r²SCAN+rVV10 predicts that the reaction TiCl4 → TiCl3* + Cl* (dissociative adsorption) on clean anatase TiO₂(101) (cell area 1.16 nm²) has a TS bond length of the new Ti-O bond of 1.79 Å, a TS bond length of the new Cl-Ti bond of 2.32 Å and a TS bond length of the scissile Ti-Cl bond of 3.13 Å.